First-principles data

When the point defect Cd_{Al} in Nb2AlC MAX phase (dopant: Cd, 25%) is calculated with HSE12s, the average DOS within approximately ±0.4 eV of the Fermi level is 0.337 states/eV per atom.

We ran PBEsol on RhAu8(100) surface in No. 139 (8.6-Å-thick slab) (remark: doubtful) and found that its average DOS within approximately ±0.2 eV of the Fermi level is 0.441 states/eV per atom.

We ran PBEsol on the point defect Al_{Pt} (next to 11 Pt and 1 Rh) in RhPt8 in No. 139 (substitution level 1/24) and found that its average DOS within approximately ±0.4 eV of the Fermi level is 1.359 states/eV per atom.

We ran r2SCAN on ordered Mg0.25Zn0.75Se0.25Te0.75 in No. 25 and found that its ΔEf is -0.77 eV per atom.

We ran WC on a neutral Zn vacancy (13-fold site) in HfPdZn4 in P4/mmm (24-atom cell) and found that its average DOS within approximately ±0.4 eV of the Fermi level is 0.504 states/eV per atom.

We ran HSEsol on the (11-20) surface of Mo2CoNi2Si4 in P-3m1 (5.6 Å film) and found that its calculated band gap is 0.00 eV.

When Cu3Pt2Ag4 in No. 42 is calculated with MACE-MPA-0 (machine-learned potential), the volume per atom is 15.6 Å³ per atom.

We ran PBEsol on the point defect Sb_{Ti} (site 3 of 3) in Ti5Al2C3 MAX phase (substitution level 1/20) and found that its average DOS within approximately ±0.4 eV of the Fermi level is 0.373 states/eV per atom.